DFT results

r²SCAN linear response run on rhombohedral Os2SrO6 (R32, no. 155) finished: magnon bandwidth by linear response = 297 meV, Curie-Weiss temperature by linear response = -674 K, magnon speed by linear response = 94.5 km/s
r²SCAN linear response run on tetragonal FeNaO2 (I-42d, no. 122) finished: magnon bandwidth by linear response = 163 meV, Curie-Weiss temperature by linear response = -1348 K, magnon speed by linear response = 51.5 km/s, mean-field Néel temperature by linear response = 1441 K
r²SCAN linear response run on orthorhombic Fe2CaSe4 (Cccm, no. 66) finished: magnon bandwidth by linear response = 187 meV, Curie-Weiss temperature by linear response = -1600 K, magnon speed by linear response = 79.4 km/s, mean-field Néel temperature by linear response = 1481 K
r²SCAN linear response run on RbCoAlAs2 (P42/mmc) finished: magnon bandwidth by linear response = 102 meV, Curie-Weiss temperature by linear response = -415 K, magnon speed by linear response = 44.4 km/s
r²SCAN linear response run on trigonal PtPd2Rb3F9 (P-3m1, no. 164) finished: magnon bandwidth by linear response = 426 meV, Curie-Weiss temperature by linear response = -1017 K, magnon speed by linear response = 150.0 km/s
r²SCAN linear response run on LaAc3Fe4O12 (R-3c) finished: magnon bandwidth by linear response = 110 meV, Curie-Weiss temperature by linear response = -866 K, magnon speed by linear response = 38.5 km/s
r²SCAN linear response run on cubic PdTlF3 (Pm-3m, no. 221) finished: magnon bandwidth by linear response = 356 meV, Curie-Weiss temperature by linear response = -985 K, magnon speed by linear response = 134.8 km/s
r²SCAN linear response run on tetragonal MnRbP (P4/nmm, no. 129) finished: magnon bandwidth by linear response = 136 meV, Curie-Weiss temperature by linear response = -2278 K
r²SCAN linear response run on tetragonal NiZnK2F6 (P4/mmm, no. 123) finished: magnon bandwidth by linear response = 41 meV, Curie-Weiss temperature by linear response = -150 K, magnon speed by linear response = 24.4 km/s
r²SCAN linear response run on cubanite (Fe2CuS3) (Pnma, no. 62) finished: magnon bandwidth by linear response = 234 meV, Curie-Weiss temperature by linear response = -766 K, magnon speed by linear response = 59.6 km/s
r²SCAN linear response run on tetragonal Ni2AcLaO5 (P4/mmm, no. 123) finished: magnon bandwidth by linear response = 209 meV, Curie-Weiss temperature by linear response = -712 K, magnon speed by linear response = 69.7 km/s
r²SCAN linear response run on tetragonal Mo2CsF7 (P4/mmm, no. 123) finished: magnon bandwidth by linear response = 78 meV, Curie-Weiss temperature by linear response = -413 K, magnon speed by linear response = 30.9 km/s
r²SCAN linear response run on monoclinic TiInCl3 (C2/c, no. 15) finished: magnon bandwidth by linear response = 175 meV, magnon speed by linear response = 83.1 km/s
r²SCAN linear response run on In2VTe4 (P-3m1) finished: magnon bandwidth by linear response = 45 meV, Curie-Weiss temperature by linear response = 162 K
r²SCAN linear response run on tetragonal Os2BaLi2O7 (I4/mmm, no. 139) finished: magnon bandwidth by linear response = 253 meV, Curie-Weiss temperature by linear response = -847 K, magnon speed by linear response = 104.4 km/s
r²SCAN linear response run on orthorhombic TiICl2 (Cmcm, no. 63) finished: magnon bandwidth by linear response = 424 meV, Curie-Weiss temperature by linear response = -376 K, magnon speed by linear response = 193.7 km/s, mean-field Néel temperature by linear response = 495 K
r²SCAN linear response run on tetragonal PdNiK2F6 (P4/mmm, no. 123) finished: magnon bandwidth by linear response = 358 meV, Curie-Weiss temperature by linear response = -658 K, magnon speed by linear response = 73.0 km/s, mean-field Néel temperature by linear response = 898 K
r²SCAN linear response run on LaFeN2 (I-42d) finished: magnon bandwidth by linear response = 192 meV, Curie-Weiss temperature by linear response = -1618 K, magnon speed by linear response = 57.9 km/s
r²SCAN linear response run on tetragonal NiAg2Sr2O2Se2 (I4/mmm, no. 139) finished: magnon bandwidth by linear response = 100 meV, Curie-Weiss temperature by linear response = -344 K, magnon speed by linear response = 44.8 km/s, mean-field Néel temperature by linear response = 351 K
r²SCAN linear response run on orthorhombic FeYSrO4 (Pmma, no. 51) finished: magnon bandwidth by linear response = 132 meV, Curie-Weiss temperature by linear response = -1148 K, magnon speed by linear response = 49.8 km/s
r²SCAN linear response run on orthorhombic FeCaOSe (Cmc21, no. 36) finished: magnon bandwidth by linear response = 85 meV, Curie-Weiss temperature by linear response = -422 K, magnon speed by linear response = 29.9 km/s, mean-field Néel temperature by linear response = 557 K
r²SCAN linear response run on trigonal Tc2TiBa3O9 (P-3m1, no. 164) finished: magnon bandwidth by linear response = 166 meV, Curie-Weiss temperature by linear response = -1058 K, magnon speed by linear response = 63.4 km/s
r²SCAN linear response run on orthorhombic MnLuRbSe3 (Cmcm, no. 63) finished: magnon bandwidth by linear response = 32 meV, Curie-Weiss temperature by linear response = -339 K, magnon speed by linear response = 20.0 km/s
r²SCAN linear response run on tetragonal PdCoK2F6 (P4/m, no. 83) finished: magnon bandwidth by linear response = 245 meV, Curie-Weiss temperature by linear response = -467 K, magnon speed by linear response = 42.7 km/s